Simulation summary

Compound & Space group & Case & Method & Remark & Result & measured \\
\hline
TiSi & Cmmm & +1.6% uniaxial strain along [001] & PBEsol & - & density of states within about 0.2 eV of the Fermi level 0.562 states/eV per atom; energy relative to the unstrained cell 1.843 meV/atom; uniaxial stress, positive in tension 2.787 GPa & - \\
CdBiO2Cl & - & sheet & PBEsol & - & ionization energy 6.84 eV & - \\
ordered Zr$_{0.25}$Ti$_{0.75}$O$_{2}$ & P1 & +1% biaxial strain in the (001) plane & PBE & doubtful & hole mass (harmonic mean over directions) 3.135 m_e & - \\
gahnite (ZnAl$_{2}$O$_{4}$) & - & +1.2% biaxial strain in the (001) plane & SevenNet-0 (machine-learned potential) & - & energy relative to the unstrained cell 2.044 meV/atom; mean in-plane stress, positive in tension 2.764 GPa & - \\
NbTi$_{2}$Si$_{6}$ & C222 & +1.5% uniaxial strain along [010] & PBEsol & - & density of states within about 0.2 eV of the Fermi level 0.312 states/eV per atom & - \\
LaRu$_{2}$Zn & P6$_{3}$/mmc & - & PBEsol & - & formation energy -0.12 eV per atom & - \\
In$_{2}$GeSiO$_{7}$ & Cm & -1.5% biaxial strain in the (001) plane & LDA & - & electron effective mass 0.30 electron masses & - \\
LaYAl$_{2}$O$_{6}$ & Imm2 & - & PBEsol & - & volume 10.5 Å³ per atom & - \\
PtCuAl$_{4}$ & P4/mmm & - & PBEsol & - & density of states within about 0.2 eV of the Fermi level 0.358 states/eV per atom & - \\
WGe$_{2}$SiO$_{8}$ & Immm & - & PBE & - & volume 9.9 Å³ per atom & - \\
wurtzite AlN & P63mc & - & r2SCAN+D4 & - & lowest optical phonon at the zone centre (negative if imaginary) 249.7 cm⁻¹; mean electronic relative permittivity 4.189; long-wavelength refractive index (mean over directions) 2.047; birefringence (extraordinary less ordinary index) 0.047 & electronic permittivity = 4.6, refractive index = 2.2 \\
L11 PtPd & R-3m & -3% biaxial strain in the (0001) plane & PET-OMat-S (machine-learned potential) & - & volume 14.9 Å³ per atom & - \\
FeGa$_{2}$Te$_{4}$ & P$\bar{4}$2m & +2% biaxial strain in the (001) plane & PBE & - & lattice constant a 6.094 Å; lattice constant c 5.973 Å; density 5.283 g/cm³; mean distance to the nearest neighbour 2.630 Å; shortest distance from Te to its first shell of neighbours 2.600 Å; longest distance from Te to its first shell of neighbours 2.704 Å & - \\
ordered Na$_{0.5}$Li$_{0.5}$MgF$_{3}$ & Amm2 & at 2.5 GPa & MS2 & - & calculated band gap 7.84 eV & - \\
ordered TlIn$_{0.5}$Ga$_{0.5}$Se$_{2}$ & I$\bar{4}$2m & - & PBEsol & - & formation energy -0.51 eV per atom & - \\
Mg2SiO4 & Fd-3m & -2.4% uniaxial strain along [110], other dimensions held & MACE-MPA-0+D3(BJ) (machine-learned potential) & - & energy relative to the unstrained cell 6.049 meV/atom; uniaxial stress, positive in tension -8.741 GPa & - \\
Pd2Ni2SiGe3 & Pm & -1% biaxial strain in the (001) plane & MACE-MPA-0 (machine-learned potential) & - & energy relative to the unstrained cell 1.644 meV/atom; mean in-plane stress, positive in tension -1.826 GPa & - \\
Ge$_{3}$Si$_{5}$C$_{5}$Sn$_{3}$ & P3m1 & +2% uniaxial strain along [1-100], other dimensions held & rev-vdW-DF2 & - & mean distance to the nearest neighbour 2.089 Å; shortest distance from C to its first shell of neighbours 1.862 Å; longest distance from C to its first shell of neighbours 2.218 Å & - \\
Pr$_{2}$CuS$_{4}$ & I4/mmm & at 1 GPa & PBEsol & - & change in volume -1.109 % & - \\
Fe$_{3}$Pt$_{4}$Ni$_{5}$ & Pmmm & +1.2% uniaxial strain along [001] & PBEsol & - & magnetic moment 1.13 μB per atom & - \\
Ag$_{3}$In$_{3}$Sb$_{2}$ & Pmm2 & - & PBE & - & density of states within about 0.2 eV of the Fermi level 0.405 states/eV per atom & - \\
Ti$_{2}$VCu$_{3}$ & P3m1 & - & PET-OMat-S (machine-learned potential) & without LO-TO splitting & highest zone-center phonon 257 cm⁻¹ & - \\
MgZnSnO$_{4}$ & Imma & +2.4% biaxial strain in the (001) plane & HSE06@PBE & - & calculated smallest direct gap 2.675 eV & - \\
BiSbSTe$_{2}$ & R3m & - & PET-OMat-S+D3(BJ) (machine-learned potential) & without LO-TO splitting & highest zone-center phonon 209 cm⁻¹ & - \\
MgPb$_{3}$O$_{4}$ & I4mm & +2.25% biaxial strain in the (001) plane, other dimensions held & rev-vdW-DF2 & - & energy relative to the unstrained cell 7.726 meV/atom; mean in-plane stress, positive in tension 2.955 GPa & - \\
rhombohedral perovskite BiAlO$_{3}$ & - & - & AM05 & - & calculated band gap 2.87 eV & - \\
TiSiC$_{2}$ & P3m1 & - & PBE & - & elastic Debye temperature 707.3 K & - \\
CdBe$_{4}$SSe$_{4}$ & Imm2 & - & PBEsol & - & lattice constant a 3.669 Å; lattice constant b 3.695 Å; lattice constant c 26.87 Å; density 4.526 g/cm³; mean distance to the nearest neighbour 2.236 Å & - \\
Mg5ZnTe6 & P31m & - & PBE & - & electron effective mass 0.17 electron masses & - \\
stranskiite (CuZn$_{2}$As$_{2}$O$_{8}$) & - & +1.5% biaxial strain in the (010) plane & PBEsol & - & lattice constant a 5.175 Å; lattice constant b 5.273 Å; lattice constant c 6.839 Å; density 4.909 g/cm³; mean distance to the nearest neighbour 1.768 Å; shortest distance from Cu to its first shell of neighbours 1.908 Å & unstrained CuZn2As2O8 (stranskiite, P-1): density = 5.23 g/cm³ (single crystal, measured specific gravity) \\
Fe2PtNi & Pmm2 & - & PBEsol & - & magnetic moment 1.59 μB per atom & - \\
CuCoPtNi & Pmmm & - & LDA & - & magnetic moment 0.63 μB per atom & - \\